First-principles data

Calculations on a surface Ir atom (bonded to 9 Ir, and to F of the adsorbate; level with the adsorbate-free surface's top heavy atom; Ir-Ir 2.65 to 2.77 Å, Ir-adsorbate F 2.20 Å; one of 2 alike) beside the adsorbed product of the step WF6 → WF5* + F* on clean Ir(111) surface (areal coverage of 0.98 per square nanometer) with PBEsol ΔSCF on r2SCAN+rVV10 geometries (remark: its lab check passed, but had no case like this; the product may have lower forms) yield an E$_{B}$(Ir 4f7/2) (E$_{F}$ = 0, calibrated to one experimental line) of 60.56 eV and a ΔBE(Ir 4f7/2) vs. the substrate peak of -0.25 eV.

With HISS, we obtain for near-interface Ga vacancy in a pseudomorphic Al$_{0.25}$Ga$_{0.75}$N/GaN(0001) heterostructure (3.5-Å depth in Al$_{0.25}$Ga$_{0.75}$N relative to interface 2, where Al$_{0.25}$Ga$_{0.75}$N meets the (000-1) N-face of GaN, 4 bonds to N) (remark: one site in one model; a broken-symmetry spin state; the same calculation in HSE06 missed its lab check) a spacing of the (q/q−1) and (q+1/q) charge transition levels, U_eff = ε(q/q−1) − ε(q+1/q), at q = 0 of 0.26 eV.

With PBEsol on HSE06 geometries, we obtain for the (W$_{Hf}$–Mg$_{Hf}$) defect complex in hafnium zirconate (HfZrO$_{4}$) (Pc) (polar orthorhombic phase, Hf and Zr in alternate (001) planes, charge -2, spin 1, about C1 symmetry, nucleus: Mg with 6 O at 2.07 to 2.30 Å, part of the defect, 3.57 Å from the atom with the most spin) (remark: the sign means little, as η is near 1) a ²⁵Mg NQCC of -4.54 MHz.

With binary-encounter-Bethe (BEB) theory on G0W0 levels//ωB97X-D3(BJ), we obtain for gaseous CF3CHFCF3 (name: 1,1,1,2,3,3,3-heptafluoropropane) (remark: not checked against measurements) a 200 eV total electron ionisation (EI) cross-section of 11.7 Å², a 500 eV total electron ionisation (EI) cross-section of 7.86 Å² and a 1000 eV total electron ionisation (EI) cross-section of 5.04 Å².

Calculations on oxygen atoms inserted at random interstitial positions in intermetallic Ni$_{2}$Al$_{3}$ (P-3m1) (12.0 per 100 lattice sites, begun near sites of Ni, with those atoms pushed between the sites instead, atoms at rest, averaged over directions) with r2SCAN + Kubo-Greenwood on PBEsol geometries (remark: not checked against measurements; not fully relaxed) yield a residual (zero-temperature) resistivity of 162 μΩ·cm and a residual electrical resistivity normalized by defect concentration of 14 μΩ cm per % of sites.

Calculations on the (Li$_{Al}$–Be$_{Al}$) defect complex in wurtzite aluminium nitride (P6$_{3}$mc) (most favourable atomic arrangement for each defect charge) with r2SCAN (remark: the pair may not be bound; not checked against measurements) yield an Ω$_{rel}$ for q = -2 with E$_{F}$ at the valence-band maximum of 0.0 Å3, a relaxation volume (charge state -2, electron reservoir at the CBM) of -13.5 Å3, a ∂E^f/∂ε$_{biax}$, (001) plane, tensile ε > 0, q = -2, E$_{F}$ = VBM of -216 meV/%, a dE_f/dε for uniaxial stress ∥ [100] (ε > 0 in tension, q = -2, E$_{F}$ = E$_{VBM}$, min. over orientations) of -85 meV/% and a max. dE_f/dε over orientations (uniaxial stress ∥ [100], tensile ε > 0, q = -2, E$_{F}$ = E$_{VBM}$) of -71 meV/%.

Calculations on one Xe atom in SiO$_{2}$ glass of ordinary density modelled by the bond-switching method (lowest-energy solute site in one amorphous cell, centred 3.67 Å from the nearest atom of the solute-free host, minimum solute–host separation r(Xe–O) = 3.69 Å) with r2SCAN+rVV10 (remark: not checked against measurements; the glass is a bond-switching model) yield an E$_{sol}$ (vs. free gas, < 0 if bound) of -0.39 eV and a zero-point energy (ZPE) contribution to the energy of solution of 0.00 eV.

Calculations on the (Sr$_{Hf}$–F$_{O}$) defect complex in polar orthorhombic hafnium(IV) oxide (Pca2$_{1}$) (charge 0, spin 1/2, on the O site with 3 Hf at a mean 2.10 Å, about C1 symmetry, nucleus: F with 2 Hf at 2.09 to 2.18 Å and 1 Sr at 2.44 Å, part of the defect, 3.4 Å from the atom with the most spin) with DD-PBE0 on HSE06 geometries (remark: this charge is never the stable one; the electron may be partly the host's own) yield an isotropic part of the fluorine-19 hyperfine coupling of -0.31 MHz, an axial component b of the fluorine-19 hyperfine interaction (A∥ = a$_{iso}$ + 2b) of 1.27 MHz and a net unpaired spin inside the atomic Voronoi polyhedron of 0.000 electrons.

Calculations on gaseous TiCp(OH)2 (name: (cyclopentadienyl)dihydroxotitanium) with binary-encounter-Bethe (BEB) theory on G0W0 levels//ωB97X-D3(BJ) (remark: not checked against measurements) yield a peak total electron-impact ionisation cross-section of 20.0 Å² and an electron energy at the ionization cross section maximum of 78 eV.

With TASK, we obtain for a near-interface V_O–H complex for HfO$_{2}$/SiO$_{2}$ on Si(001) in model 2 (2.6 Å into amorphous SiO$_{2}$ from interface 1, the upper Si(001) face against SiO$_{2}$) (remark: one site in one model; the same calculation in HSE06 missed its lab check) a trap energy E$_{T}$ − E$_{V}$ for the +1/0 transition, referenced to the Si valence band of 0.01 eV and a trap energy E$_{T}$ − E$_{V}$ for the 0/-1 transition, referenced to the Si valence band of 0.99 eV.

With ωB97M-V/C-PCM//B3LYP-D4, we obtain for the aqueous oxidation of the Si-Ge bond of SiH2(OH)-GeH3 (a cluster model of SiGe) by peracetic acid with HF (3 further explicit waters, etchant at 1 mol/L, its parts already together, an alternative to the lowest path found, multistep oxidation) (remark: this method missed its lab check; ωB97M-V's barriers for Ge and SiGe are far above those from measured etch rates) an overall free-energy barrier ΔG‡ (25 °C, largest climb from the reactants or any earlier minimum) of 97.6 kJ mol⁻¹.

With HSE06 on r2SCAN+rVV10 geometries, we obtain for zincblende AlN containing substitutional Si (4.17 at.%, cation basis) and C (4.17 at.%, anion basis) (fully relaxed Al$_{46}$Si$_{2}$C$_{2}$N$_{46}$ supercell, one special quasi-random structure) (remark: this method missed its lab check) a calculated E$_{gap}$ (counting any defect levels) of 3.7 eV.